Simulation summary

We ran HSE06 on an Al vacancy near the interface of pseudomorphic Al0.5Ga0.5N on GaN(0001) (1.6 Å into the Al0.5Ga0.5N from interface 1, the Ga face, (0001), of GaN against Al0.5Ga0.5N, at a site bonded to 4 N, Fermi level at the VBM of GaN, against fcc Al) (remark: one site in one model; the defect moves or rebonds away from this site; a hybrid's energy for a metal is a doubtful reference; not checked against measurements) and found that its formation energy (q = +4) is 7.06 eV, its formation energy (q = +3) is 7.04 eV and its formation energy (q = +2) is 8.06 eV.